Computed values

HSE06 on r2SCAN geometries predicts that an O atom (bonded to 1 In and 2 Ga; 3.51 Å from the defect) at an O vacancy with one H 2.6 Å away (charge -1; as H on metal; the missing O was bonded to 2 In and 1 Ga; the metals nearest to the vacant site are Ga at 1.6 Å, In at 1.9 Å, In at 2.0 Å, Ga at 3.6 Å and In at 3.7 Å) in a-InGaO (In:Ga = 1:1) (remark: such values missed their lab check; a learned potential made the glass; metals trap two of the electrons, and in HSE06 such forms are almost never as stable as charge +1) has a quadrupole coupling C_Q of ¹⁷O of 5.61 MHz. HSE06 on r2SCAN geometries gives an O atom (bonded to 3 In and 1 Zn; 3.24 Å from the defect) at interstitial H (charge -1; as H on metal; nearest metals In at 1.9 Å, In at 2.0 Å, Zn at 2.9 Å, In at 3.1 Å and In at 3.1 Å) in a-InZnO (In:Zn = 2:1) (remark: such values missed their lab check; a learned potential made the glass; usually not the lowest form at this charge) a quadrupole coupling C_Q of ¹⁷O of 2.75 MHz. HSE06 on r2SCAN geometries gives an O atom (neighbours In at 2.05 Å (which has 5 O), In at 2.09 Å (6 O), In at 2.13 Å (6 O); 2.41 Å from the defect) at interstitial H (charge -1; as H on metal; nearest metals Zn at 1.7 Å, In at 1.9 Å, In at 2.2 Å, In at 2.8 Å and In at 3.2 Å) in amorphous In-Ga-Zn oxide (In:Ga:Zn = 3:1:2) (remark: such values missed their lab check; a learned potential made the glass; usually not the lowest form at this charge) a quadrupole coupling C_Q of ¹⁷O of 3.11 MHz and a field-gradient asymmetry η of 0.51. LAK on r2SCAN geometries predicts that an O atom (of a hydroxyl; neighbours Ga at 1.93 Å (which has 4 O), Ga at 2.17 Å (5 O); H at 0.971 Å; 0.97 Å from the defect) at interstitial H (charge +1; as a hydroxyl; nearest metals Ga at 2.4 Å, Ga at 2.7 Å, Ga at 2.7 Å, Ga at 3.4 Å and In at 3.5 Å) in amorphous In-Ga-Zn oxide (In:Ga:Zn = 2:3:1) (remark: such values missed their lab check; a learned potential made the glass) has a quadrupole coupling C_Q of ¹⁷O of -5.99 MHz and a field-gradient asymmetry η of 0.51. HSE06 on r2SCAN geometries gives an O atom (bonded to 1 Ga and 2 Zn; 3.48 Å from the defect) (the higher in coupling of 2 such) at interstitial H (charge -1; as a hydroxyl; nearest metals Zn at 2.3 Å, Ga at 2.4 Å, Ga at 2.5 Å, Ga at 2.7 Å and Ga at 2.8 Å) in amorphous Ga-Zn oxide (Ga:Zn = 2:1) (remark: such values missed their lab check; a learned potential made the glass; metals trap two of the electrons; includes a lasting rearrangement of the glass) a quadrupole coupling C_Q of ¹⁷O of 5.74 MHz. LAK on r2SCAN geometries gives an O atom (bonded to 2 In and 1 Ga at 1.94 to 2.12 Å) in amorphous 1:4:1 indium-gallium-zinc oxide (quenched structure 5, no defects) (remark: such values missed their lab check; a learned potential made the glass) a quadrupole coupling C_Q of ¹⁷O of 3.49 MHz. HSE06 on r2SCAN geometries predicts that an O atom (bonded to 2 In and 1 Ga; 3.02 Å from the defect) at an O vacancy holding one H (charge -1; as H on metal; the missing O was bonded to 2 In and 1 Ga; nearest metals In at 1.9 Å, In at 2.0 Å, Ga at 2.8 Å, In at 3.4 Å and In at 3.4 Å) in amorphous In-Ga oxide (In:Ga = 2:1) (remark: such values missed their lab check; a learned potential made the glass; it may ionize in a larger cell; metals trap two of the electrons, and in HSE06 such forms are almost never as stable as charge +1; includes a lasting rearrangement of the glass) has a quadrupole coupling C_Q of ¹⁷O of 3.42 MHz. LAK on r2SCAN geometries predicts that an O atom (bonded to 2 In and 1 Ga at 1.85 to 2.16 Å) in amorphous In-Ga oxide (In:Ga = 1:2) (defect-free, quenched sample 6) (remark: such values missed their lab check; a learned potential made the glass) has a quadrupole coupling C_Q of ¹⁷O of 4.73 MHz. HSE06 on r2SCAN geometries gives an O atom (bonded to 2 In and 2 Zn; 2.86 Å from the defect) at an O vacancy holding one H (charge -1; as H on metal; the missing O was bonded to 4 In; nearest metals In at 1.7 Å, In at 2.4 Å, In at 2.4 Å, In at 2.8 Å and Zn at 3.4 Å) in a-InZnO (In:Zn = 5:1) (remark: such values missed their lab check; a learned potential made the glass; metals trap two of the electrons, and in HSE06 such forms are almost never as stable as charge +1) a quadrupole coupling C_Q of ¹⁷O of -2.05 MHz. LAK on r2SCAN geometries gives an O atom (bonded to 2 In and 1 Zn; to 3 In and 1 Zn without the defect; 2.49 Å from the defect) at an O vacancy (charge +2; the missing O was bonded to 1 In, 2 Ga and 1 Zn; nearest metals In at 2.2 Å, Ga at 2.3 Å, Ga at 2.3 Å, Zn at 2.4 Å and Ga at 3.2 Å) in amorphous 1:2:1 indium-gallium-zinc oxide (remark: such values missed their lab check; a learned potential made the glass; includes a lasting rearrangement of the glass) a quadrupole coupling C_Q of ¹⁷O of 3.88 MHz. r2SCAN with semicore states gives an O atom (bonded to 2 In and 2 Zn at 1.98 to 2.17 Å) in a-InZnO (In:Zn = 1:1) (quenched structure 6, no defects) (remark: such values missed their lab check; a learned potential made the glass; the sign means little, as η is near 1) a quadrupole coupling C_Q of ¹⁷O of 2.99 MHz. HSE06 on r2SCAN geometries gives an O atom (bonded to 3 Ga; 3.42 Å from the defect) at an O vacancy holding one H (charge +1; as H on metal; the missing O was bonded to 3 Ga; nearest metals Ga at 2.0 Å, Ga at 2.0 Å, Ga at 2.2 Å, Ga at 3.1 Å and Ga at 3.3 Å) in amorphous Ga2O3 (a-Ga2O3) (remark: such values missed their lab check; a learned potential made the glass) a quadrupole coupling C_Q of ¹⁷O of 5.21 MHz. HSE06 on r2SCAN geometries predicts that an O atom (bonded to 3 Ga; 3.79 Å from the defect) at an O vacancy holding two H (charge +2; as one H on metal and a hydroxyl; the missing O was bonded to 3 Ga; nearest metals Ga at 1.6 Å, Ga at 2.6 Å, Ga at 3.0 Å, Ga at 3.3 Å and Ga at 3.3 Å) in a-GaZnO (Ga:Zn = 5:1) (remark: such values missed their lab check; a learned potential made the glass) has a quadrupole coupling C_Q of ¹⁷O of 5.24 MHz. LAK on r2SCAN geometries predicts that an O atom (bonded to 3 Ga at 1.89 to 2.03 Å) in a-InGaO (In:Ga = 1:5) (quenched structure 4, no defects) (remark: such values missed their lab check; a learned potential made the glass) has a quadrupole coupling C_Q of ¹⁷O of 5.51 MHz. LAK on r2SCAN geometries gives an O atom (bonded to 2 In and 2 Zn at 1.97 to 2.48 Å) in amorphous In-Ga-Zn oxide (In:Ga:Zn = 1:1:4) (defect-free, quenched sample 6) (remark: such values missed their lab check; a learned potential made the glass) a quadrupole coupling C_Q of ¹⁷O of 1.66 MHz. r2SCAN with semicore states gives an O atom (bonded to 1 In and 2 Ga at 1.83 to 2.21 Å) in a-InGaO (In:Ga = 3:1) (quenched structure 6, no defects) (remark: such values missed their lab check; a learned potential made the glass) a quadrupole coupling C_Q of ¹⁷O of 5.93 MHz. HSE06 on r2SCAN geometries predicts that an O atom (bonded to 1 In, 1 Ga and 1 Zn; 3.24 Å from the defect) at an O vacancy (charge +2; the missing O was bonded to 2 In, 1 Ga and 1 Zn; nearest metals In at 2.5 Å, Zn at 2.5 Å, In at 2.6 Å, Ga at 3.1 Å and Ga at 3.1 Å) in amorphous In-Ga-Zn oxide (In:Ga:Zn = 3:2:1) (remark: such values missed their lab check; a learned potential made the glass) has a quadrupole coupling C_Q of ¹⁷O of 3.23 MHz. DFT (r2SCAN) gives an O atom (bonded to 1 Ga and 2 Zn; to 2 Ga and 2 Zn without the defect; 3.22 Å from the defect) at an O vacancy holding one H (charge -1; as H on metal; the missing O was bonded to 1 Ga and 2 Zn; nearest metals Zn at 1.3 Å, Zn at 2.0 Å, Ga at 2.7 Å, Ga at 3.2 Å and Ga at 3.4 Å) in amorphous Ga-Zn oxide (Ga:Zn = 1:2) (remark: such values missed their lab check; a learned potential made the glass; metals trap two of the electrons, and in HSE06 such forms are almost never as stable as charge +1; the sign means little, as η is near 1) a quadrupole coupling C_Q of ¹⁷O of 3.05 MHz and a field-gradient asymmetry η of 0.98. HSE06 on r2SCAN geometries predicts that an O atom (bonded to 3 In and 1 Ga; 3.28 Å from the defect) at interstitial H (charge -1; as a hydroxyl; nearest metals Ga at 2.5 Å, In at 2.7 Å, Ga at 2.7 Å, In at 2.9 Å and Ga at 3.1 Å) in amorphous 3:1:1 indium-gallium-zinc oxide (remark: such values missed their lab check; a learned potential made the glass; it may ionize in a larger cell; metals trap two of the electrons, and in HSE06 such forms are almost never as stable as charge +1; includes a lasting rearrangement of the glass) has a quadrupole coupling C_Q of ¹⁷O of 1.59 MHz. r2SCAN with semicore states gives an O atom (bonded to 4 In at 2.15 to 2.42 Å) in amorphous In2O3 (a-In2O3) (quenched structure 6, no defects) (remark: such values missed their lab check; a learned potential made the glass) a quadrupole coupling C_Q of ¹⁷O of 4.18 MHz. LAK on r2SCAN geometries predicts that an O atom (bonded to 3 In and 1 Zn at 2.03 to 2.34 Å) in amorphous In-Ga-Zn oxide (In:Ga:Zn = 1:3:6) (defect-free, quenched sample 7) (remark: such values missed their lab check; a learned potential made the glass) has a quadrupole coupling C_Q of ¹⁷O of 4.08 MHz. r2SCAN with semicore states gives an O atom (bonded to 2 In and 1 Zn at 1.95 to 2.13 Å) in a-InZnO (In:Zn = 1:2) (quenched structure 4, no defects) (remark: such values missed their lab check; a learned potential made the glass) a quadrupole coupling C_Q of ¹⁷O of 3.02 MHz. DFT (r2SCAN) gives an O atom (of a hydroxyl; neighbours Zn at 2.04 Å (which has 4 O), Zn at 2.07 Å (4 O), In at 2.36 Å (5 O); H at 0.966 Å; 0.97 Å from the defect) at an O vacancy holding two H (charge +2; as one H on metal and a hydroxyl; the missing O was bonded to 1 In, 1 Ga and 2 Zn; nearest metals Zn at 2.0 Å, Zn at 2.0 Å, In at 2.2 Å, Ga at 2.4 Å and Zn at 3.4 Å) in amorphous In-Ga-Zn oxide (In:Ga:Zn = 1:1:2) (remark: such values missed their lab check; a learned potential made the glass) a quadrupole coupling C_Q of ¹⁷O of -6.77 MHz and a field-gradient asymmetry η of 0.26. DFT (r2SCAN) gives an O atom (bonded to 4 Zn; 2.88 Å from the defect) at interstitial H (charge +1; as a hydroxyl; nearest metals Zn at 2.3 Å, Zn at 2.4 Å, In at 2.6 Å, In at 2.8 Å and In at 2.9 Å) in a-InZnO (In:Zn = 1:3) (remark: such values missed their lab check; a learned potential made the glass) a quadrupole coupling C_Q of ¹⁷O of 1.71 MHz and a field-gradient asymmetry η of 0.41.